reaction Mo((CH3)3CN)2Cl2(g) + 2 HCHO(g) → Mo(s) + 3/2 CH3C(CH2)CH3(g) + 2 HCN(g) + 2 CO(g) + 3 H2(g) + 2 HCl(g)
functional: r²SCAN+rVV10//rev-vdW-DF2
remark: this method missed its lab check, putting depositions too far uphill
electronic energy of reaction: 7.43 eV
Gibbs free energy of reaction at 200 °C and 1 bar partial pressure of each gas: 1.32 eV
Gibbs free energy of reaction at 300 °C and 1 bar partial pressure of each gas: 0.25 eV
Gibbs free energy of reaction at 400 °C and 1 bar partial pressure of each gas: -0.81 eV

reaction Ru(cymene)(tmm)(g) + 28 O3(g) → Ru(s) + 14 CO2(g) + 10 H2(g) + 28 O2(g), cymene: p-cymene, tmm: trimethylenemethane
functional: optB88-vdW//rev-vdW-DF2
remark: this method missed its lab check, putting depositions too far uphill
electronic energy of reaction: -93.08 eV
Gibbs free energy of reaction at 200 °C and 1 bar partial pressure of each gas: -109.23 eV
Gibbs free energy of reaction at 300 °C and 1 bar partial pressure of each gas: -112.33 eV
Gibbs free energy of reaction at 400 °C and 1 bar partial pressure of each gas: -115.39 eV

reaction Ir(MeCp)(cod)(g) + 9/2 CH3CH(CH3)OH(g) → Ir(s) + 9/2 CH3C(CH3)O(g) + 7 C2H4(g), cod: 1,5-cyclooctadiene
functional: rev-vdW-DF2
remark: this method missed its lab check, putting depositions too far uphill
electronic energy of reaction: 5.00 eV
Gibbs free energy of reaction at 200 °C and 1 bar partial pressure of each gas: -1.13 eV
Gibbs free energy of reaction at 300 °C and 1 bar partial pressure of each gas: -2.25 eV
Gibbs free energy of reaction at 400 °C and 1 bar partial pressure of each gas: -3.37 eV

the reaction Rh(CH2CHCH2)(CO)2(g) + 5/2 HCHO(g) → Rh(s) + CH3CHCH2(g) + 9/2 CO(g) + 2 H2(g)
functional: r²SCAN+rVV10//rev-vdW-DF2
remark: this method missed its lab check, putting depositions too far uphill
electronic energy of reaction: 1.85 eV
Gibbs free energy of reaction at 200 °C and 1 bar partial pressure of each gas: -1.14 eV
Gibbs free energy of reaction at 300 °C and 1 bar partial pressure of each gas: -1.67 eV
Gibbs free energy of reaction at 400 °C and 1 bar partial pressure of each gas: -2.19 eV